DFT results

[PBEsol on HSE06 geometries] zinc-blende GaAs [F-43m], N–vacancy complex (N_As–Vac_Ga), charge -1, spin 1, about Cs symmetry, nucleus: As with 4 Ga at 2.45 to 2.48 Å, 4.08 Å from the atom with the most spin, mean of 2 alike: arsenic-75 quadrupolar coupling constant CQ = 9.03 MHz, net unpaired spin inside the atomic Voronoi polyhedron = 0.045 electrons